First-principles data

- KAmPo2 (R-3m): r2SCAN+rVV10 electronic density of states N(EF) with SO coupling 0.86 per eV per atom
- Sr2MnIr3Ge4 (P-4m2): DFT (r2SCAN) electronic density of states N(EF) with SO coupling 0.55 per eV per atom
- Pt4In (I4/m): DFT (r2SCAN) electronic density of states N(EF) with SO coupling 0.70 per eV per atom
- PdPtCuSn (F-43m): DFT (r2SCAN) electronic density of states N(EF) with SO coupling 0.38 per eV per atom
- SrYPt2 (Pmn21): DFT (r2SCAN) electronic density of states N(EF) with SO coupling 0.39 per eV per atom
- Sc3RuPt2Ga3 (P-62m): DFT (r2SCAN) electronic density of states N(EF) with SO coupling 0.50 per eV per atom
- TiFeIr6 (P4/mmm): DFT (r2SCAN) electronic density of states N(EF) with SO coupling 0.75 per eV per atom, cohesion energy calculated with SO coupling 6.38 eV atom⁻¹
- BaNi2Sb2 (C2/m): DFT (r2SCAN) electronic density of states N(EF) with SO coupling 0.65 per eV per atom
- Mg3Au4Zn7 (C2/m): DFT (r2SCAN) electronic density of states N(EF) with SO coupling 0.23 per eV per atom
- Mo2IrPd (Pmm2): DFT (r2SCAN) electronic density of states N(EF) with SO coupling 0.64 per eV per atom
- Ca4RuIr2 (C2/m): DFT (r2SCAN) electronic density of states N(EF) with SO coupling 0.27 per eV per atom, cohesion energy calculated with SO coupling 4.19 eV atom⁻¹
- VMn3Ir12 (P4/mmm): DFT (r2SCAN) electronic density of states N(EF) with SO coupling 0.83 per eV per atom, cohesion energy calculated with SO coupling 6.00 eV atom⁻¹
- Sr2PdPt4As3 (P-4m2): DFT (r2SCAN) electronic density of states N(EF) with SO coupling 0.47 per eV per atom
- SrAu2In5 (Immm): DFT (r2SCAN) electronic density of states N(EF) with SO coupling 0.33 per eV per atom
- Ba2Sc2Sn2O (I4/mmm): DFT (r2SCAN) electronic density of states N(EF) with SO coupling 0.00 per eV per atom
- BaAu10Bi (Pmmm): DFT (r2SCAN) electronic density of states N(EF) with SO coupling 0.42 per eV per atom